DFT-r2SCAN predicts that a Ga atom (neighbours O at 1.83, 1.86 and 1.88 Å; H at 1.56 Å; nearest metal Ga at 3.19 Å; 1.56 Å from the defect) at an O vacancy holding one H (charge +1; as H on metal; the missing O was bonded to 3 Ga; nearest metals Ga at 1.7 Å, Ga at 2.3 Å, Ga at 2.5 Å, Ga at 2.9 Å and Ga at 3.3 Å) in Ga-Zn-O in the amorphous phase (Ga:Zn at. ratio 5:1) (remark: such values missed their lab check; a learned potential made the glass) has a gallium-71 quadrupolar coupling C_Q of -17.8 MHz and an asymmetry parameter of the nuclear quadrupole interaction of 0.34. LAK on r2SCAN geometries predicts that a Ga atom (bonded to 5 O at 1.86 to 2.06 Å) in amorphous In-Ga oxide (In:Ga = 1:2) (defect-free, quenched sample 6) (remark: such values missed their lab check; a learned potential made the glass) has a gallium-71 quadrupolar coupling C_Q of -7.2 MHz. r2SCAN with semicore states gives a Ga atom (bonded to 4 O at 1.78 to 1.91 Å) in In-Ga-O in the amorphous phase (In:Ga at. ratio 1:5) (quenched sample no. 3, free of defects) (remark: such values missed their lab check; a learned potential made the glass) a gallium-71 quadrupolar coupling C_Q of 23.0 MHz. LAK on r2SCAN geometries predicts that a Ga atom (bonded to 4 O; 2.78 Å from the defect) at an O vacancy holding one H (charge -1; as H on metal; the missing O was bonded to 1 In, 2 Ga and 1 Zn; nearest metals Zn at 2.1 Å, In at 2.2 Å, Ga at 2.2 Å, Ga at 2.8 Å and Zn at 3.1 Å) in amorphous In-Ga-Zn oxide (In:Ga:Zn = 1:4:1) (remark: such values missed their lab check; a learned potential made the glass; it may ionize in a larger cell; metals trap two of the electrons, and in HSE06 such forms are almost never as stable as charge +1) has a gallium-71 quadrupolar coupling C_Q of 17.6 MHz. LAK on r2SCAN geometries gives a Ga atom (bonded to 5 O at 1.87 to 2.34 Å) in Ga2O3 in the amorphous phase (quenched sample no. 5, free of defects) (remark: such values missed their lab check; a learned potential made the glass) a gallium-71 quadrupolar coupling C_Q of 14.4 MHz. LAK on r2SCAN geometries predicts that a Ga atom (bonded to 4 O at 1.82 to 1.85 Å) in Ga-Zn-O in the amorphous phase (Ga:Zn at. ratio 2:1) (quenched sample no. 8, free of defects) (remark: such values missed their lab check; a learned potential made the glass) has a gallium-71 quadrupolar coupling C_Q of -7.5 MHz.